| Formula | Symmetry | Case | Method | Remark | Result |
|---|---|---|---|---|---|
| Ca-Rh-Ga compound CaRhGa3 | No. 107 | (100) facet, 12.6 Å film | LDA | doubtful: the cell's symmetry or starting geometry may have kept it from a lower structure | work function Φ 3.88 eV |
| 4M-YSeF | - | phosphorus-on-selenium substitution (P_Se) (site 1 of 4), 6.25% P | r2SCAN+D3(BJ) | - | total magnetization of the cell 1 Bohr magnetons; maximum site-projected spin moment 0.557 Bohr magnetons |